DFT results

| Crystal | Space group | Case | Functional | Result |
|---|---|---|---|---|
| LiPb4Rh | I4/mcm | - | r2SCAN+rVV10, for the best-conducting or the mean polarisation | lowest plasmon energy (best-conducting or mean polarization) 12.87 eV |
| L10 CuNi | P4/mmm | - | r2SCAN, from the Fermi surface | mean plasma frequency 6.41 eV |
| C3Ge3InN | Pm | (010) face | r2SCAN | surface energy 2.0 J m⁻² |
| FeInLi2O4 | I-4m2 | - | r2SCAN+U | mass density 5.16 g/cc; energy above the convex hull of competing phases 29 meV atom⁻¹ |
| HfO8Zr3 | I-42m | - | DD-r2SCANH with spin-orbit coupling | offset of the lowest direct gap above the band gap computed with DD-r²SCANH 0.04 eV |
| CaNb2O4 | Pbcm | - | an optimally tuned hybrid (PBE-based) | SR exact-exchange weight from optimal tuning 12.5 %; ⟨r²⟩ − ⟨r⟩² of the Wannier function used for tuning 5.18 Å² |
| Fe2IrSi | F-43m | - | r2SCAN | mass density 11.33 g/cc; energy above the convex hull of competing phases 30 meV atom⁻¹; E_coh 5.64 eV per atom; N(EF) 0.41 per eV per atom |
| Zr2N | P42/mnm | - | r2SCAN | ratio of the second-largest to the largest principal plasma energy 0.60; total solar absorptance of a smooth, flat surface 49 %; light transmittance τv of a layer of thickness 10 nm under daylight illumination 32 %; Q_LSP (−ε′/ε″) at 633 nm 0.00; reflectivity at 633 nm 44 %; difference in %R between polarizations (λ = 633 nm) 10 points |